{"formula": "low-density non-crystalline InGaZnO4 (mass density 5.24 g/cm³)", "case": "In atom (with a share of the trapped electrons; neighbours O at 2.09, 2.14 and 2.18 Å; nearest metal In at 2.90 Å; 3.9 Å from the defect) at an O vacancy holding one H (charge -1; as H on metal; the missing O was bonded to 2 Ga and 1 Zn; nearest metals Ga at 1.8 Å, Ga at 1.9 Å, Zn at 2.4 Å, Zn at 3.1 Å and Zn at 3.3 Å)", "xc": "HSE06 on r2SCAN geometries", "remark": "such values missed their lab check, which had only other elements; a learned potential made the glass; metals trap two of the electrons, and in HSE06 such forms are almost never as stable as charge +1; the sign means little, as η is near 1", "¹¹⁵In NMR quadrupolar coupling parameter C_Q [MHz]": 464, "quadrupolar asymmetry parameter ηQ": 0.91}